{"compound": "indium rhodium oxide In2Rh2O7", "space_group": "Fd-3m", "method": "DFT (r2SCAN)", "highest magnetic moment on any atom [μ_B]": 0.53, "Js [T]": 0.19, "abs(P(EF)) [%]": 100, "min(E_non-FM) − EFM [meV per magnetic atom]": 27}
{"compound": "strontium platinum hafnium oxide Sr3PtHf2O9", "space_group": "Cmcm", "method": "DFT (r2SCAN)", "enthalpy of formation [eV/atom]": -2.9}
{"compound": "TlZr2AsSe2", "space_group": "P-6m2", "method": "r2SCAN+rVV10", "crystallographic density Dx [g cm⁻³]": 7.10, "energy relative to competing phases [meV/atom]": 29, "cohesive energy Ec [eV/atom]": 5.03, "density of states at the Fermi level [per eV per atom]": 0.39}
{"compound": "Sr2ZrGeO6", "space_group": "I4/m", "method": "DFT (r2SCAN)", "volume per atom [Å^3/atom]": 12}
{"compound": "MgFe5O9", "space_group": "P-1", "method": "hybrid DFT (HSE06)", "computed smallest direct gap [eV]": 1.79, "crystallographic density Dx [g cm⁻³]": 4.94, "energy relative to competing phases [meV/atom]": 83}
{"compound": "thulium copper oxide TmCuO2", "space_group": "P6_3/mmc", "method": "DFT (r2SCAN)", "bulk modulus K [GPa]": 139}
{"compound": "fluorite-type CoSi2", "space_group": "Fm-3m", "system": "dilute As solute", "method": "DFT (r2SCAN)", "arsenic heat of solution [eV]": 0.49, "enthalpy of solution of As at saturation [eV]": 0.63, "relaxation volume of the As solute [Å3]": 2.8, "solution enthalpy difference (at saturation minus from the element) [eV]": 0.14}
{"compound": "barium molybdenum oxide BaMo3O10", "space_group": "P2_1/c", "method": "hybrid DFT (HSE06)", "volume per atom [Å^3/atom]": 14}
{"compound": "Li2ZnSiS4", "space_group": "Pmn21", "system": "(010) surface, atoms: as cut", "method": "r2SCAN+rVV10", "IE (semilocal DFT) [eV]": 5.25, "E_vac − E_CBM (semilocal DFT) [eV]": 1.84}
{"compound": "In(SeO4)(OH)", "space_group": "P21/c", "method": "HSE06+D3", "volume per atom [Å^3/atom]": 12}
{"compound": "InNb6Te3Se5", "space_group": "P-6", "method": "DFT (r2SCAN)", "bulk modulus K [GPa]": 79}
{"compound": "Mn2Pt2Cu3 intermetallic", "space_group": "C2/m", "system": "(31-1) face", "method": "PET-MAD, on structures that it relaxed and DFT didn't", "remark": "on (31−1), with the saddle 0.80 eV below the gas", "Ea(H2(g) dissociative adsorption, MLIP//MLIP) [eV]": 0.00}
{"compound": "Ba2AgAsS", "space_group": "P63/mmc", "system": "neutral Ag vacancy, Ag-rich", "method": "r2SCAN+rVV10", "defect formation energy [eV]": 0.5}
{"compound": "rubidium niobium oxide RbNbO3", "space_group": "P4_2/m", "method": "DFT (r2SCAN)", "crystallographic density Dx [g cm⁻³]": 4.36, "energy relative to competing phases [meV/atom]": 85, "cohesive energy Ec [eV/atom]": 5.78}
{"compound": "Ga2GeTe2", "space_group": "P-3m1", "system": "(0001) surface", "method": "r2SCAN+rVV10", "E_surf [J/m2]": 0.1}
{"compound": "silver chromium fluoride Ag5CrF8", "space_group": "Pnnm", "method": "hybrid DFT (HSE06)", "computed energy band gap [eV]": 2.4}